Within LDA, Ir2CdAl (Cmmm) is found to have a density of states within about 0.4 eV of the Fermi level of 0.479 states/eV per atom.
Within TPSS, Nb2Mo2V3CrC4 (I4mm) is found to have a density of states within about 0.4 eV of the Fermi level of 0.601 states/eV per atom.
SnGeSi4 (P3m1) was studied in vdW-DF3-opt2, where its density of states within about 0.4 eV of the Fermi level equals 0.091 states/eV per atom.
Hg2 In1 Y3 (P4/mmm, #123) was studied in HSE12s, where its density of states within about 0.4 eV of the Fermi level equals 0.611 states/eV per atom.
Within LDA, Cs2 H9 Ni3 Rb1 (R3̄m, #166) is found to have a density of states within about 0.4 eV of the Fermi level of 0.249 states/eV per atom.
Bi1 Co4 In4 Sb3 (P4̄3m, #215) (-1% uniaxial strain along [110]) was studied in r2SCAN+SOC, where its density of states within about 0.4 eV of the Fermi level equals 0.739 states/eV per atom, its energy relative to the unstrained cell equals 0.560 meV/atom and its uniaxial stress, positive in tension equals -0.932 GPa.
Se2 Te6 Ti1 Zr3 (P2/m, #10) (+2% biaxial strain in the (001) plane) was studied in r2SCAN+D3(BJ), where its density of states within about 0.4 eV of the Fermi level equals 0.296 states/eV per atom, its energy relative to the unstrained cell equals 4.699 meV/atom and its mean in-plane stress, positive in tension equals 1.258 GPa.
Al9 Co2 Sr1 (P6/mmm, #191) was studied in TM, where its density of states within about 0.4 eV of the Fermi level equals 0.195 states/eV per atom.
Within TM, Nb4TaW (P2/m) is found to have a density of states within about 0.4 eV of the Fermi level of 1.187 states/eV per atom and an energy of mixing from Nb2W and Nb2Ta in the I4/mmm structure of 6.938 meV/atom.
Bi3 Sr2 (C2/m, #12) was studied in PBEsol, where its density of states within about 0.4 eV of the Fermi level equals 0.420 states/eV per atom and its highest zone-centre vibration of the computed cell equals 127.1 cm⁻¹.
La2 Li3 Mg1 Pd4 (C222, #21) was studied in PBEsol, where its density of states within about 0.4 eV of the Fermi level equals 0.419 states/eV per atom, its shear modulus (Hill average) equals 19.50 GPa, its Young's modulus (Hill average) equals 52.69 GPa, its highest zone-centre vibration of the computed cell equals 411.8 cm⁻¹, its Poisson's ratio (Hill average) equals 0.351 and its longitudinal speed of sound in a polycrystal equals 3.644 km/s.
Au2 Hf3 Nb2 Ta1 (I4mm, #107) was studied in LDA, where its density of states within about 0.4 eV of the Fermi level equals 0.941 states/eV per atom.
Fe1 Pt2 Ti1 (Fmmm, #69) was studied in HSE06, where its density of states within about 0.4 eV of the Fermi level equals 0.340 states/eV per atom, its spin polarisation near the Fermi level equals -11.85 % and its largest spin moment on one atom equals 3.396 μB.
Within HISS+SOC, Ti2WMoS2Se6 (Pmm2) (-2% biaxial strain in the (010) plane) is found to have a density of states within about 0.4 eV of the Fermi level of 0.233 states/eV per atom.
Within LDA, Al2 Ca1 Pt3 (P6/mmm, #191) is found to have a density of states within about 0.4 eV of the Fermi level of 0.297 states/eV per atom.
Cu1 Mg2 Sc2 (I4/mmm, #139) was studied in r2SCAN+rVV10, where its density of states within about 0.4 eV of the Fermi level equals 0.775 states/eV per atom.